DFT results

Na4Pt2B in #139 by r2SCAN → formation enthalpy -0.2 eV per atom
PaCF in #166 by r2SCAN → volume per atom 15 Å3/atom
Ba2AlSbO6 in #166 by HSE06 → calculated direct band gap 4.39 eV
Zr3ICl2 in #12 by PET-MAD, harmonic, on a structure that the potential relaxed and DFT didn't → lowest Γ-point optical phonon frequency from a machine-learned potential (negative if imaginary) 67 cm^-1, ω_max(Γ) (MLIP, no LO-TO splitting) 279 cm^-1, phonon ω_min over cell-doubling q (ML potential, < 0 if imaginary) 8 cm^-1, imaginary soft-mode frequency from an ML potential (most negative value, 0 if none) 0 cm^-1, MLIP maximum phonon frequency 279 cm^-1, average phonon frequency from a machine-learning interatomic potential 163 cm^-1
Rb2ZrO3 in Cmcm by r2SCAN → volume per atom 21 Å3/atom
ScTi10As12 in #160 by r2SCAN → ρ 5.69 g/cm^3, signed distance to the hull of all other phases (positive above) 38 meV atom⁻¹, cohesive energy 4.73 eV per atom, total density of states (TDOS) at EF 0.57 per eV per atom
Li4Mg3O5 in #166 by BEEF-vdW → magnetization M 0.0 μB per atom
BiIrWO6 in #33, niobium substitutional on tungsten (Nb_W) by r2SCAN, against HSE06's band edges → acceptor CTL w.r.t. VBM 0.23 eV, deepest defect energy level (above the VBM or below the CBM, whichever is closer) 0.23 eV
PtTeS in P31c by r2SCAN+D4 → calculated E_gap 0.3 eV
TlSbF8 in Cmmm by r2SCAN (remark: or more) → maximum eigenvalue of the hole effective-mass tensor 50 mₑ
Be-doped (10^19 cm⁻³) AlSb alloyed with 40% AlAs and grown at 800 °C with an anion share of 0.5 by VASP (PBEsol with hybrid band edges) → log₁₀ of the valence-band hole concentration in cm⁻³ 19.00, log10 concentration at the solubility limit (at./cm³) 18.91, supersaturation in energy terms 0.0395 eV
Na2PdAs2 in #63 by r2SCAN → ρ 4.40 g/cm^3, cohesive energy 2.93 eV per atom
Hg displaced from its lattice site in InP at −2.5% strain by PBEsol → pair relaxation volume -15.0 Å³
cubic perovskite ScRh3B by r2SCAN → formation enthalpy -0.8 eV per atom
cation-first GaInAsSb/InAs interface with InAs under −0.5% strain by PBEsol → magnitude of the barrier-layer strain εb 0.622 %
CdI2-type MgI2 in P-3m1 by HSE06 → calculated E_gap 4.5 eV
NaVO3·H2O in #33 by r2SCAN → ρ 2.59 g/cm^3, signed distance to the hull of all other phases (positive above) 37 meV atom⁻¹, cohesive energy 4.64 eV per atom
K4PbF6 in R-3c, compare: mixture by PBEsol → volume calculated with the PBEsol functional 19.46 Å3/atom, E_f (PBEsol) -2.566 eV per atom
GaSb with Be impurities at 10^20.3 cm⁻³, grown at 600 °C under conditions corresponding to 0.5 on a scale from anion-poor (0) to anion-rich (1) by our DFT code (r2SCAN) → log₁₀ of the valence-band hole concentration in cm⁻³ 20.30, acceptor level above the valence band maximum 0.00997 eV, log10 concentration at the solubility limit (at./cm³) 20.30, supersaturation in energy terms 0.000531 eV
CaCuP in #194 by r2SCAN+rVV10 → magnetization M 0.0 μB per atom
LaAuSb2 in P4/nmm, (100) surface by r2SCAN+rVV10 → surface energy 1.0 J m⁻²
Ba3AsO in #63 by r2SCAN+rVV10 → ρ 5.49 g/cm^3, cohesive energy 4.25 eV per atom, total density of states (TDOS) at EF 0.216 per eV per atom
K2Zn3O4 in #15 by r2SCAN → volume per atom 14 Å3/atom
α-MgCl2, (0001) surface by r2SCAN+rVV10 → surface energy 0.1 J m⁻²
SrIr2Ge2 in #139, (001) surface by r2SCAN+rVV10 → surface energy 1.2 J m⁻²
Pt6Pb4P in #187 by r2SCAN → calculated E_gap 0.0 eV
SrS2 in #140, start: r²SCAN by G₀W₀@r2SCAN → minimum direct G0W0 band gap (r2SCAN starting point) 3.73 eV, difference between the direct and fundamental band gaps (G0W0 from r2SCAN) 0.60 eV
In2AsP at +2% strain by VASP (mBJ) → bimolecular recombination coefficient B 0.422 10⁻¹⁰ cm³/s, log10(direct Auger coefficient Cn) -29.79 cm⁶/s, lowest X- or L-valley energy relative to the Γ conduction-band minimum 0.876 eV
20 nm Si:P ([P] = 1×10²¹ cm⁻³) on Si:Ga ([Ga] = 1×10¹⁷ cm⁻³) after a 1150 °C/0.05 s anneal by our DFT code (PBEsol) → dopant drive-in distance 11.7 nm, R_□ 210 Ω/sq, slope of the dopant profile at the junction 0.870 nm/decade, electrically active impurity concentration at the surface 32.5 10¹⁹ cm⁻³
Th2AsTe2 in Cmcm by r2SCAN → formation enthalpy -1.4 eV per atom
TiN on 1.8 nm HfO2 and 0.4 nm SiO2, oxygen plane with 3 N, contact plane with 1 Pt and 3 Ru by VASP (PBE) → threshold voltage (Vt) 0.381 V, log10 of the gate leakage current density -2.44 A/cm², channel sheet density Ns 6.39 10¹²/cm², effective work function 4.57 eV
TlYTe2 in #166 by r2SCAN+rVV10 → volume per atom 34 Å3/atom